DFT results

compound; method; remark; computed band gap including tail states [eV]
amorphous Al63Si28Y9 oxide; HSE06; a learned potential made the glass; 5.453
non-crystalline SiTaLaOx (Si:Ta:La = 75:16:9); HSE06; a learned potential made the glass; 5.469
non-crystalline SiScYAlOx (Si:Sc:Y:Al = 57:29:8:6); HSE06; a learned potential made the glass; 5.667
non-crystalline Si-Al-O-N (cation ratio Si:Al = 52:48, N/(N+O) = 0.15); HSE06; a learned potential made the glass; 4.711
non-crystalline Si-Ta-Al-O-N (cation ratio Si:Ta:Al = 56:32:12, N/(N+O) = 0.4); HSE06; a learned potential made the glass; 3.370
non-crystalline Si-Y-O-N (cation ratio Si:Y = 77:23, N/(N+O) = 0.37); HSE06; a learned potential made the glass; 4.439
non-crystalline silicon strontium oxide (Sr/(Si+Sr) = 0.07); r2SCAN; a learned potential made the glass; 4.532
non-crystalline SiYMgOx (Si:Y:Mg = 48:27:25); r2SCAN; a learned potential made the glass; 4.556
non-crystalline SiNO (atomic ratio Si:N:O = 36.4:18.2:45.5); HSE06; a learned potential made the glass; 5.45
non-crystalline SiLaMgOx (Si:La:Mg = 50:41:9); HSE06; a learned potential made the glass; 5.823
non-crystalline Si-Y-O-N (cation ratio Si:Y = 64:36, N/(N+O) = 0.06); r2SCAN; a learned potential made the glass; 4.225
amorphous Al74Si26 oxide; HSE06; a learned potential made the glass; 5.338
non-crystalline Si-La-Sr-O-N (cation ratio Si:La:Sr = 55:25:20, N/(N+O) = 0.19); HSE06; a learned potential made the glass; 4.464
amorphous Al71Si29 oxide; HSE06; a learned potential made the glass; 5.385
non-crystalline AlSiLaOx (Al:Si:La = 53:31:16); HSE06; a learned potential made the glass; 5.830
non-crystalline Al-Si-O-N (cation ratio Al:Si = 57:43, N/(N+O) = 0.39); HSE06; a learned potential made the glass; 4.095
non-crystalline silicon tantalum oxide (Ta/(Si+Ta) = 0.05); HSE06; a learned potential made the glass; 6.127
amorphous Si55Y45 oxynitride with 12% N; HSE06; a learned potential made the glass; 5.069
non-crystalline AlSiOx (Al:Si = 58:42); HSE06; a learned potential made the glass; 5.484
non-crystalline AlSiTaYOx (Al:Si:Ta:Y = 38:30:25:7); HSE06; a learned potential made the glass; 5.081
non-crystalline Si-Y-O-N (cation ratio Si:Y = 95:5, N/(N+O) = 0.24); HSE06; a learned potential made the glass; 4.841
amorphous Si75Al25 oxide; r2SCAN; a learned potential made the glass; 4.828
non-crystalline SrSiAlOx (Sr:Si:Al = 40:38:22); HSE06; a learned potential made the glass; 5.291
non-crystalline La-Si-Sr-Y-O-N (cation ratio La:Si:Sr:Y = 46:41:8:5, N/(N+O) = 0.15); HSE06; a learned potential made the glass; 4.408